Calculated properties

tetragonal RbKMgH4(100) surface (I4mm, no. 107), film 8.1 angstroms in thickness
functional: r2SCAN meta-GGA
ionization energy: 3.61 eV

rhombohedral RbTlI2 (R-3m, no. 166), Cd on the Tl site, sublattice concentration 1/7
functional: vdW-DF-cx
M_tot per cell: 1 μ_B
largest atomic spin magnetic moment: 0.491 μ_B

tetragonal Fe5CoPt2 (I4/mmm, no. 139), neutral missing Co atom, 32-atom cell, chemical potentials of the pure elements
functional: r2SCAN meta-GGA
remark: doubtful: it includes the strain energy of another functional's geometry
defect formation enthalpy ΔHf: 1.42 eV

rhombohedral NbS2H (R3m, no. 160)
functional: r2SCAN meta-GGA
electron band mass: 0.70 m₀

tetragonal SnPtO4 (I41md, no. 109), N on the O site (next to 1 Pt and 2 Sn), sublattice concentration 1/16
functional: GW (G0W0@r2SCAN)
theoretical widest band gap in the vicinity of the Fermi level: 1.846 eV
theoretical highest occupied to lowest unoccupied eigenvalue gap: 1.846 eV

Sb6S4Se2Te3, neutral missing Sb atom (site 5 of 6) in a sheet, 30-atom cell, chemical potentials of the pure elements
functional: HSE06 hybrid DFT
remark: doubtful: it includes the strain energy of another functional's geometry
defect formation enthalpy ΔHf: 1.68 eV

tetragonal HfMn4As2(001) surface (P42/mnm, no. 136), film 9.4 angstroms in thickness
functional: HSE06 hybrid DFT
net magnetic moment μ: 1.95 μB per atom

Ti3TaAl4 (C2/m), Zn substituting for Al (site 1 of 2), 1 in 16
functional: r2SCAN+SOC
electronic DOS in a window of about ±0.4 eV centered on the Fermi energy: 0.698 states/eV per atom

monoclinic ordered In0.25Ga0.75Te0.25Se0.75 (Cm, no. 8), 2D form, thickness 1 layer
functional: HSE06+D3
average nearest-neighbour interatomic distance: 2.518 Å
out-of-plane distance between the outermost atoms: 5.241 Å
a: 3.898 Å
b-axis length: 6.751 Å

Al4CO4 (Cmc21), (010) surface, 8.6 Å film
functional: r2SCAN meta-GGA
average nearest-neighbour interatomic distance: 1.756 Å
slab thickness d between the centres of the outermost atoms: 7.444 Å
smallest interatomic separation: 1.696 Å

tetragonal Ga3PAsSb (P-4m2, no. 115), neutral P antisite on the As site, 24-atom cell, chemical potentials of the pure elements
functional: DFT (PBEsol)
defect formation enthalpy ΔHf: -0.10 eV

orthorhombic Ag4Al3 (Immm, no. 71), neutral missing Ag atom (next to 6 Ag and 6 Al), 35-atom simulation cell
functional: HSE06 hybrid DFT
electronic DOS in a window of about ±0.4 eV centered on the Fermi energy: 0.249 states/eV per atom

orthorhombic Sr4PdZn3 (Pmm2, no. 25), neutral missing Sr atom (next to 4 Pd, 6 Sr and 3 Zn), 32-atom simulation cell
functional: r2SCAN meta-GGA
electronic DOS in a window of about ±0.4 eV centered on the Fermi energy: 0.643 states/eV per atom

cubic Cs2MnBr6 (Fm-3m, no. 225)
functional: r2SCAN+rVV10
remark: doubtful
directionally averaged hole effective mass (harmonic mean): 1.575 m₀

Pd6CuGa (P4/mmm), neutral C interstitial, 32-atom cell
functional: r2SCAN+rVV10
electronic DOS in a window of about ±0.4 eV centered on the Fermi energy: 0.762 states/eV per atom

Sr2Au3Al6 (P-62m)
functional: SG4
electronic DOS in a window of about ±0.4 eV centered on the Fermi energy: 0.431 states/eV per atom

CsAsF4 (C2), (100) surface, 19.0 Å film
functional: HSE06 hybrid DFT
theoretical bandgap energy: 6.20 eV

cubic Ti6Pt7Al16 (Fm-3m, no. 225), Co on the Pt site (site 1 of 2), sublattice concentration 1/7
functional: DFT-LDA
electronic DOS in a window of about ±0.4 eV centered on the Fermi energy: 0.357 states/eV per atom

hexagonal AmCl3(0001) surface (P63/m, no. 176), film 6.2 angstroms in thickness
functional: DFT (PBEsol)
specific surface energy: 0.41 J/m²

monoclinic InAl2P2As(010) surface (Cm, no. 8), film 6.0 angstroms in thickness
functional: HSEsol
theoretical bandgap energy: 1.14 eV

hexagonal SrNiCuSi (P-6m2, no. 187), Au on the Cu site, sublattice concentration 1/8
functional: SG4
electronic DOS in a window of about ±0.4 eV centered on the Fermi energy: 0.501 states/eV per atom

cubic Ba2MgH6(111) surface (Fm-3m, no. 225), film 9.2 angstroms in thickness
functional: r2SCAN meta-GGA
theoretical bandgap energy: 3.38 eV

rhombohedral Na2LaTlI6 (R3, no. 146), neutral missing Na atom (site 2 of 2), 30-atom cell, chemical potentials of the pure elements
functional: HSE06 hybrid DFT
remark: doubtful: it includes the strain energy of another functional's geometry
defect formation enthalpy ΔHf: 3.62 eV

monoclinic SrRhBi (P21/m, no. 11)
functional: DFT (PBEsol)
ΔHf: -0.49 eV atom⁻¹

Sr2Pd3CuSb4 (P-4m2)
functional: DFT (PBEsol)
electronic DOS in a window of about ±0.4 eV centered on the Fermi energy: 0.388 states/eV per atom

tetragonal ordered Cu4Sn0.5Ge0.5 (P422, no. 89)
functional: HSE06 hybrid DFT
theoretical bandgap energy: 0.00 eV

tetragonal LaIrCoP2 (I-4m2, no. 119)
functional: PET-OMat-S (machine-learned potential)
K0: 117 GPa

HfZrS2Se2 (Pm), sheet, 1 layer
functional: HSE06+D3(BJ)
remark: doubtful
electron band mass: 0.44 m₀

Ta5Mo (P-3m1), Mn substituting for Mo, 1 in 6
functional: HSE06 hybrid DFT
ΔE_sub: 2.10 eV

cubic Pd7Ge (Fm-3m, no. 225), neutral missing Pd atom (next to 12 Pd), 32-atom simulation cell
functional: vdW-DF2
electronic DOS in a window of about ±0.4 eV centered on the Fermi energy: 1.266 states/eV per atom

Pd5SnSe2, neutral Sn antisite on the Se site in a sheet, 32-atom simulation cell
functional: r2SCAN meta-GGA
out-of-plane distance between the outermost atoms: 7.285 Å
average displacement of first-nearest-neighbor atoms away from the defect site: -0.010 Å
maximum change in position of a host atom: 0.028 Å

tetragonal AgCu2I4 (P-42m, no. 111), Zn on the Cu site, sublattice concentration 1/8
functional: HSE06 hybrid DFT
electronic DOS in a window of about ±0.4 eV centered on the Fermi energy: 0.548 states/eV per atom